Computed values

WC run on Zn3Ta2O8 (space group C2/c), Hg substituting for Zn (site 2 of 2), 1 in 6 (remark: doubtful: it includes the strain energy of another functional's geometry) finished: substitution energy = 2.35 eV
PET-MAD-S 1.6 (machine-learned potential) run on tetragonal Sr2Pd (space group I4/mcm) finished: Hill shear modulus = 12.26 GPa, E_Hill = 32.27 GPa, elastic modulus C11 = 61.58 GPa, elastic modulus C12 = 18.60 GPa, elastic modulus C13 = 13.51 GPa, elastic modulus C33 = 50.27 GPa
HSE03 run on SrYSe2F (space group P4/nmm) finished: calculated energy gap = 0.60 eV
vdW-DF3-opt1 run on (001)-oriented monoclinic Cu6Zn5Ge surface (space group P2/m), t_film = 12.7 Å finished: E_vac − EF = 4.88 eV
r2SCAN run on monoclinic TlNbOF4 (space group C2) finished: reciprocal of the direction-averaged inverse hole effective mass = 1.467 m_e
HSE06 run on K3NbO2S2 (space group Fmm2) finished: calculated energy gap = 4.22 eV
HSE06+D3 run on BSe (space group Fmm2), sheet, 2 layers (remark: doubtful: the cell may not be fully relaxed) finished: calculated minimum vertical band gap = 3.910 eV, reciprocal of the direction-averaged inverse hole effective mass = 6.618 m_e
PBEsol run on trigonal Ba6Pt2Au (space group P-31m) finished: density of states N(E) averaged over approximately EF ± 0.4 eV = 0.650 states/eV per atom